According to DFT (r2SCAN), Si occupying an Al site at the coincidence-site-lattice Σ7 (321)[1̄11] symmetric tilt boundary in CsCl-type NiAl (substituted for Al where the boundary is most open, one solute atom per 0.92 nm² of grain boundary) (remark: not checked against measurements) has a segregation energy from substitutional solution in the NiAl bulk (negative when the solute is bound) of 0.09 eV.